Computed values

| formula | functional | result |
|---|---|---|
| cubic Li₂Te(110) on top of cubic ScAuSn(110) | r²SCAN+rVV10 | work of separation per unit area 1.17 J m-2; shortest interfacial contact distance 2.80 Å; dipole-induced potential shift at the interface -1.15 eV |
| hexagonal LaZn₅(0001) on top of cubic SiGe(110) | r²SCAN+rVV10 | shortest interfacial contact distance 2.33 Å; dipole-induced potential shift at the interface -0.578 eV |